DFT results

Calculations on MgLi2SiTe4 (I-42m) (+2% uniaxial strain along [100], other dimensions held) with r²SCAN+SOC yield a strain energy of 1.616 meV per atom and a stress along the uniaxial loading direction (positive for tension) of 0.846 GPa.
Calculations on 3R-molybdenum diselenide (R3m) ((0001) plane strained biaxially by +2.4%, remaining dimensions unchanged) with CHGNet 0.3.0+D3(BJ) (machine-learned potential) yield a strain energy of 14.63 meV per atom and an average in-plane stress (σxx + σyy)/2 (tensile > 0) of 4.445 GPa.
With r²SCAN, we obtain for rhombohedral LaBiAl₂O₆ (R3) (biaxial ε∥ = +3%, (0001) plane) a strain energy of 25.74 meV per atom and an average in-plane stress (σxx + σyy)/2 (tensile > 0) of 11.94 GPa.
Calculations on orthorhombic Ba₂PbF₆ (Immm) ((010) plane strained biaxially by +1.6%, remaining dimensions unchanged) with r²SCAN+SOC yield a strain energy of 4.327 meV per atom and an average in-plane stress (σxx + σyy)/2 (tensile > 0) of 2.211 GPa.
Calculations on hexagonal AlCu (P6/mmm) (uniaxial strain ε = +2.4% along [1-100]) with r²SCAN+D4 (remark: doubtful) yield a strain energy of 3.361 meV per atom.
With rigid-ion Morse (force field), we obtain for m-zirconia (uniaxial strain ε = -2.4% along [010]) a strain energy of 3.581 meV per atom and a stress along the uniaxial loading direction (positive for tension) of -3.520 GPa.
With r²SCAN, we obtain for tetragonal MgAg₂GeSe₄ (I-4) (+1.6% axial strain along [100] at fixed cross-section) a strain energy of 1.318 meV per atom and a stress along the uniaxial loading direction (positive for tension) of 1.014 GPa.
Calculations on monoclinic Cd₂Hg₂SeS₂Te (Pm) (uniaxial strain ε = +2% along [010]) with r²SCAN yield a strain energy of 1.503 meV per atom and a stress along the uniaxial loading direction (positive for tension) of 0.836 GPa.
With PET-OMAD-S (machine-learned potential), we obtain for orthorhombic ordered Sc₀.₇₅Ga₀.₂₅N (Cmmm) (biaxial ε∥ = -1.5%, (010) plane) a strain energy of 6.298 meV per atom and an average in-plane stress (σxx + σyy)/2 (tensile > 0) of -6.533 GPa.
Calculations on InAl3P3Sb (Pmm2) (-3% biaxial strain in the (001) plane) with r²SCAN+rVV10 yield a strain energy of 15.98 meV per atom and an average in-plane stress (σxx + σyy)/2 (tensile > 0) of -3.729 GPa.
Calculations on trigonal ScGaAl₂N₄ (P3m1) (uniaxial strain ε = -0.5% along [0001]) with LDA yield a strain energy of 0.241 meV per atom and a stress along the uniaxial loading direction (positive for tension) of -1.224 GPa.
With r²SCAN, we obtain for rhombohedral MgIn₂SnO₆ (R3) (uniaxial strain ε = +0.5% along [1-100]) a strain energy of 0.199 meV per atom and a stress along the uniaxial loading direction (positive for tension) of 1.065 GPa.
Calculations on bismuthinite (bismuth sulfide) (Pnma) (uniaxial strain ε = -2.4% along [001]) with PET-OMat-S+D3(BJ) (machine-learned potential) yield a strain energy of 2.535 meV per atom and a stress along the uniaxial loading direction (positive for tension) of -1.394 GPa.
Calculations on orthorhombic Hf₃ZrTi₂Au₃Cu₃ (Cmm2) (uniaxial strain ε = +1.2% along [001]) with CHGNet 0.3.0 (machine-learned potential) yield a strain energy of 0.387 meV per atom and a stress along the uniaxial loading direction (positive for tension) of 0.561 GPa.
With GGA-PBEsol, we obtain for InGa3AlN5 (R3m) (+1.6% biaxial strain in the (0001) plane, other dimensions held) a strain energy of 7.861 meV per atom and an average in-plane stress (σxx + σyy)/2 (tensile > 0) of 6.347 GPa.
Calculations on tetragonal W₅Mo₄ (I4/mmm) (biaxial ε∥ = -3%, (100) plane) with EAM (force field) yield a strain energy of 48.05 meV per atom and an average in-plane stress (σxx + σyy)/2 (tensile > 0) of -16.08 GPa.
With r²SCAN+D3(BJ), we obtain for chalcopyrite CdSnP2 (I-42d) (+4.5% shear strain between [110] and [001]) a strain energy of 6.897 meV per atom and a shear stress component of 1.952 GPa.
With GGA-PBEsol, we obtain for monoclinic Ag₂Al₂STeSe₂ (C2) (biaxial ε∥ = +0.5%, (001) plane) a strain energy of 0.278 meV per atom and an average in-plane stress (σxx + σyy)/2 (tensile > 0) of 0.364 GPa.
Calculations on CdSiP2 (I-42d) (-1.5% biaxial strain in the (001) plane, other dimensions held) with r²SCAN yield a strain energy of 6.097 meV per atom and an average in-plane stress (σxx + σyy)/2 (tensile > 0) of -3.007 GPa.
Calculations on orthorhombic ordered In₀.₂₅Ga₀.₇₅N (Amm2) (biaxial ε∥ = +2%, (001) plane) with GGA-PBEsol yield a strain energy of 5.852 meV per atom and an average in-plane stress (σxx + σyy)/2 (tensile > 0) of 3.986 GPa.
With PET-OMAD-S (machine-learned potential), we obtain for rutile tin dioxide (P4₂/mnm) (uniaxial strain ε = +1.2% along [001]) a strain energy of 1.524 meV per atom and a stress along the uniaxial loading direction (positive for tension) of 3.348 GPa.
With rigid-ion Morse (force field), we obtain for paraelectric barium aluminate (under +1.8% shear between [1-100] and [0001]) a strain energy of 0.205 meV per atom and a shear stress component of 0.212 GPa.
Calculations on monoclinic Na₂TlInBr₄ (P2/m) (uniaxial strain ε = +1.5% along [100]) with N12 yield a strain energy of 0.210 meV per atom and a stress along the uniaxial loading direction (positive for tension) of 0.231 GPa.
With GGA-PBEsol, we obtain for orthorhombic In₃GaP₂As₂ (Amm2) (under +1.12% shear between [100] and [010]) a strain energy of 0.212 meV per atom and a shear stress component of 0.237 GPa.